Computed values

[r²SCAN+rVV10+SOC] OsScNaH₆ (#216): formation energy = -0.5 eV/atom
[r²SCAN] Pt₅Ru (#65): formation energy = 0.0 eV/atom
[TM] Cu₂TiMg (#225): formation energy = 0.0 eV/atom
[HSE06+D3(BJ)] InGaO2 (P3m1): formation energy = -1.2 eV/atom
[HSE] MoW₅ (#65): formation energy = 0.0 eV/atom
[vdW-DF-C09] TaCu₃Se₃Te (#160): formation energy = -0.3 eV/atom
[OFR2] Pb₄MgSe₅ (#12) (remark: doubtful: it includes the strain energy of another functional's geometry): formation energy = -0.7 eV/atom
[optB88-vdW] Zr6MoSn (Pm-3): formation energy = -0.1 eV/atom
[HSE] ZrCd₆O₈ (#225) (remark: doubtful: it includes the strain energy of another functional's geometry): formation energy = -1.5 eV/atom
[r²SCAN] In6N2P2SbAs (P1): formation energy = -0.1 eV/atom
[TM] ordered In₀.₆Al₀.₄As₀.₈Sb₀.₂ (#160): formation energy = -0.2 eV/atom
[SevenNet-0 (machine-learned potential)] ZnAuNd₂Si₂ (#187): formation energy = -0.7 eV/atom
[GGA-PBEsol] AuAgSe4 (P2/c): formation energy = -0.1 eV/atom
[r²SCAN+SOC] TaMoPt2Al4 (Pmmm): formation energy = -0.5 eV/atom
[LDA] Cs2Ba2AsSb (P4mm): formation energy = -0.8 eV/atom
[RPA@r²SCAN] ScHfAl4 (F-43m): formation energy = -0.5 eV/atom
[AM05] ordered In₀.₃₇₅Ga₀.₆₂₅Sb (#160) (remark: doubtful: it includes the strain energy of another functional's geometry): formation energy = -0.1 eV/atom
[AM05] Sn₂NbBa₃O₉ (#164): formation energy = -2.5 eV/atom
[PET-OMAD-S (machine-learned potential)] KAlSe2 (I-42d): formation energy = -1.1 eV/atom
[LDA] ZnSr₄O₅ (#79) (remark: doubtful: it includes the strain energy of another functional's geometry): formation energy = -2.7 eV/atom
[r²SCAN] SnSe₂ (#227): formation energy = -0.4 eV/atom [expt.: SnSe2 (P-3m1): formation enthalpy = -124.7 kJ/mol (298 K)]
[LDA] W6RhNi (Pm-3): formation energy = 0.1 eV/atom
[WC] Ga₃InN₃As (#156) (remark: doubtful: it includes the strain energy of another functional's geometry): formation energy = -0.1 eV/atom
[optPBE-vdW] CaYCuSe3 (Cmcm) (remark: doubtful: it includes the strain energy of another functional's geometry): formation energy = -1.6 eV/atom